The (210) face of cubic tin tantalum oxide (Sn$_{2}$Ta$_{2}$O$_{7}$) [Fd-3m] was studied in r²SCAN+rVV10, where its surface formation energy equals 0.52 J m⁻². Ir2TlAs2 [I4/mmm] was studied in DFT-PBEsol, where its E$_{form}$ equals -0.16 eV atom⁻¹.